DFT results

Ba4Bi2O (space group I4mm), La-on-Ba substitution (La(Ba)), 4b position, fractional coordinates 0, 0.5, 0.16, optimal growth conditions for forming the defect by r²SCAN+rVV10 with HSE06 band edges (remark: further charges may be stable) -> defect formation energy ΔH_D,q (q = +1, E_F = E_V) -0.56 eV, defect formation energy ΔH_D,q (q = 0, E_F = E_V) 0.50 eV
AuPbSb (space group P63mc) by r²SCAN+rVV10 -> EFG V_zz (Au) 28.8 ×10²¹ V/m², η_Q(Au) 0.00, absolute value of eQV_zz/h at the gold nucleus 381 MHz, highest-frequency Au NQR line 191 MHz